DFT results

Ba5LaS6(131) surface in C2/m, terminated by S over Ba5LaS4 | r2SCAN+rVV10 | work function 1.72 eV
BaLaAgSe2S(130) surface in Cmcm, terminated by Ag over BaS | r2SCAN+rVV10 | surface energy γ 0.60 J/m²